Computed values

Formula	Space group	Case	Functional	Energy released on O2 uptake [eV per molecule]	First-step O2 uptake by mass [%]
ScTaRu2	Fm-3m	species: O2	DFT (r2SCAN)	10.66	5.6